Simulation summary

* tetragonal NaH3ZnO3 in P4_2bc, #106: HSEsol calculated band gap 5.04 eV
* ScHfTaO6 in P42nm, (100) surface, 9.6 Å film: HSE06 calculated band gap 5.34 eV
* tetragonal ordered Hg0.5Zn0.5O in I-42d, #122, (1 1 0) surface, 7.0 Å thin film: PBEsol+D3(BJ) calculated band gap 1.05 eV
* LiInF3 (lithium indium fluoride), thin (001)-oriented layer, slab thickness of about 13 Å, indexed in the ordered cell, In atoms nearest the surface replaced with Al: r2SCAN calculated band gap 0.00 eV
* CaRuAsF in P4/nmm, (100) surface, 12.1 Å film: PBEsol calculated band gap 0.00 eV
* Hf3S4Se2 in P31m, sheet, 4 layers: rVV10 calculated band gap 0.91 eV
* monoclinic SnSi8C in Cm, #8, (0 1 0) surface, 3.7 Å thin film: LDA calculated band gap 0.77 eV
* tetragonal NaAuC2 (sodium gold carbide) in P4/mmm, #123: PBEsol calculated band gap 0.96 eV
* orthorhombic In3Al2P4As in Imm2, #44: vdW-DF2 calculated band gap 1.31 eV
* tetragonal Ru-Pt compound RuPt2 in I4/mmm, #139, (0 0 1) surface, 17.5 Å thin film: r²SCAN+SOC calculated band gap 0.00 eV
* tetragonal Li4OBr2 in I4/mmm, #139, (1 0 0) surface, 7.8 Å thin film: HSE12s calculated band gap 5.44 eV
* tetragonal Fe-Ir compound Fe5Ir in P4/mmm, #123, (1 0 1) surface, 8.0 Å thin film: HSE06 calculated band gap 0.00 eV
* tetragonal Ca-Pt-Au compound Ca2PtAu in P4/mmm, #123: HSE03 calculated band gap 0.00 eV
* rhombohedral Pt-Cu-In compound Pt2CuIn4 in R-3m, #166, (10-11) surface, 11.0 Å thin film: HSE06 calculated band gap 0.00 eV
* monoclinic Zr2Ti3Ge4 (zirconium titanium germanide) in P2_1/c, #14, (0 1 0) surface, 13.8 Å thin film: HSE06 calculated band gap 0.00 eV
* AgAlO2 (silver aluminum oxide), thin (100)-oriented layer, thickness t ≈ 11 Å: r2SCAN calculated band gap 0.95 eV
* Sr2CaAg6 in P6/mmm, (10-10) surface, 21.2 Å film: SCAN+rVV10 calculated band gap 0.00 eV
* monoclinic HfZr2Se2Te4 in Cm, #8: rVV10 calculated band gap 0.00 eV
* monoclinic CaYO2Cl in C2/m, #12, (0 1 0) surface, 7.9 Å thin film: r2SCAN calculated band gap 4.14 eV
* orthorhombic LaPSe in Pnma, #62: HSE06 calculated band gap 0.38 eV
* Pd-Au compound Pd4Au3, thin (001)-oriented layer, approximately 10 Å thick, {110} in cubic notation, with silver replacing the outermost palladium: HSE06 calculated band gap 0.00 eV
* Na6CrFeSi2C2O14 in Pm: PBEsol+U (remark: not the ground state) calculated band gap 2.21 eV
* monoclinic Cu4TlIn3Te8 (copper thallium indium telluride) in C2, #5: HSE06 calculated band gap 0.50 eV
* trigonal HfNbInC (hafnium niobium indium carbide) in P-3m1, #164, (11-20) surface, 4.8 Å thin film: HSE06 calculated band gap 0.00 eV
* tetragonal Zr4AuAs (zirconium gold arsenide) in P4/mcc, #124, (1 0 1) surface, 4.2 Å thin film: HSE12s+SOC calculated band gap 0.00 eV
* tetragonal MgIn2Se4 (magnesium indium selenide) in I-42m, #121: r²SCAN+SOC calculated band gap 1.45 eV
* Pt3S2Te3Se, 2D sheet: HSE06 calculated band gap 0.95 eV
* AuAgIn in I4mm, (110) surface, 15.2 Å film: HSE06 calculated band gap 0.00 eV
* irarsite (IrAsS) in P213: PBE0 calculated band gap 3.18 eV
* orthorhombic CsTe (cesium telluride) in Pbam, #55: HSE06 calculated band gap 1.85 eV
* orthorhombic ordered AlP0.5Sb0.5 in Pmc2_1, #26, (0 1 0) surface, 14.2 Å thin film: SCAN+rVV10 calculated band gap 0.76 eV
* MgCd3HgTe5 in Cm, (010) surface, 9.2 Å film: HSE06 calculated band gap 2.16 eV